Task: estimate the r2SCAN meta-GGA result for B2 TiCu (Pm-3m).
Answer: reflectance at a wavelength of 450 nm 42 %, reflectance at a wavelength of 550 nm 49 %, reflectance at a wavelength of 633 nm 46 % and reflectance at a wavelength of 650 nm 46 %

Task: estimate the HSE06 hybrid DFT result for SnCl4·2H2O (Pbcn).
Answer: calculated Eg 4.28 eV

Task: estimate the r2SCAN meta-GGA result for C3H4KN9O3 (P-1).
Answer: r²SCAN bandgap excluding SOC 2.58 eV

Q: What does r2SCAN shifted to the HSE06 gap give for Li2SrThF8 (I-4)?
A: The ordinary-ray index of refraction at a wavelength of 589 nm is 1.47 and the n (E ∥ c, λ = 589 nm) is 1.49.

Q: What does r2SCAN meta-GGA give for MgCo4Ga11 (P2/m)?
A: The real permittivity ε′ at 633 nm is 14 and the imaginary part of the dielectric function at 633 nm is 20.

Task: estimate the r2SCAN+U result for MgV2O4 (P1).
Answer: elastic constant C45 -0.8 GPa, elastic constant C46 0.2 GPa and elastic constant C56 19.9 GPa

Q: What does r2SCAN+rVV10 give for CaSnS3 (P21/c)?
A: The distance between the nearest tin and sulfur atoms is 2.35 Å and the distance between the nearest calcium and sulfur atoms is 2.78 Å.

Task: estimate the r2SCAN meta-GGA result for MnRuRhSi (F-43m) (remark: metallic, and in good metals electrons carry most of the heat).
Answer: Pugh's ratio B/G 2.07, longitudinal wave speed cL 6.55 km s⁻¹, vt 3.55 km s⁻¹, average sound velocity 3.96 km s⁻¹, Debye temperature 502 K and κ_min 1.4 W/(m·K)